{"formula": "Mo(110) surface with a 1/2 ML (2×1) oxygen overlayer in threefold sites", "case": "O atom (in ClMoO2; bonded to Mo, and to Mo of the surface) of the adsorbed product of the step MoO2Cl2 → MoO2Cl* + Cl*, coverage 0.89 per nm²", "xc": "RPBE ΔSCF on r²SCAN+rVV10 geometries", "remark": "its lab check passed, but had no case like this; the product may have lower forms", "core-level O 1s binding energy (from the Fermi level, calibrated to one measured line) [eV]": 530.16}